Computed values

CeHCl2 (space group P63/mmc) | r2SCAN+rVV10 | ρ: 4.02 g/cm³ | energy above the lowest-energy combination of other phases: -13 meV/atom | cohesive energy: 4.40 eV per atom
GaAcO3 (space group Pm-3m) | r²SCAN | ρ: 9.33 g/cm³ | energy above the lowest-energy combination of other phases: -43 meV/atom | cohesive energy: 5.94 eV per atom
Pr2NiRu (space group P21/m) | r²SCAN | ρ: 7.95 g/cm³ | energy above the lowest-energy combination of other phases: 16 meV/atom | DOS at E_F: 0.45 per eV per atom
Ir7La2 (space group R-3m) | r²SCAN | ρ: 16.39 g/cm³ | energy above the lowest-energy combination of other phases: 20 meV/atom | cohesive energy: 6.92 eV per atom | DOS at E_F: 0.88 per eV per atom
Mn3GeC (space group Pm-3m) | r²SCAN | ρ: 6.47 g/cm³ | energy above the lowest-energy combination of other phases: 52 meV/atom | cohesive energy: 4.33 eV per atom | DOS at E_F: 0.66 per eV per atom
BiTeS (space group C2/m) | r2SCAN+rVV10 | ρ: 6.71 g/cm³ | energy above the lowest-energy combination of other phases: 53 meV/atom | cohesive energy: 2.99 eV per atom | DOS at E_F: 0.05 per eV per atom
orthorhombic-I HfO2 (space group Pbca) | r²SCAN | ρ: 10.55 g/cm³ | energy above the lowest-energy combination of other phases: 15 meV/atom | cohesive energy: 7.80 eV per atom; vs experiment: HfO2 (phase not stated): density = 10.108 g/cm³ (X-ray diffraction), cohesive energy = 7.815 eV per atom (heats of formation)
GaNi3Nb2 (space group P63/mmc) | r²SCAN | ρ: 8.96 g/cm³ | energy above the lowest-energy combination of other phases: 23 meV/atom | cohesive energy: 5.28 eV per atom | DOS at E_F: 0.90 per eV per atom
Zn2Ta (space group P63/mmc) | r²SCAN | ρ: 11.86 g/cm³ | energy above the lowest-energy combination of other phases: -32 meV/atom | cohesive energy: 3.76 eV per atom | DOS at E_F: 0.32 per eV per atom
Y2Te2S (space group Fddd) | r2SCAN+rVV10 | ρ: 4.97 g/cm³ | energy above the lowest-energy combination of other phases: 25 meV/atom | cohesive energy: 5.26 eV per atom
Co (space group P4132) | r²SCAN | ρ: 8.97 g/cm³ | energy above the lowest-energy combination of other phases: 60 meV/atom | cohesive energy: 4.67 eV per atom | DOS at E_F: 0.71 per eV per atom; vs experiment: Co (P63/mmc): cohesive energy = 4.4 eV per atom (298 K); Co (α): density = 8832 kg/m³
OsBe8Zn7S16 (space group P1) | r²SCAN | ρ: 3.78 g/cm³ | energy above the lowest-energy combination of other phases: 156 meV/atom | cohesive energy: 3.90 eV per atom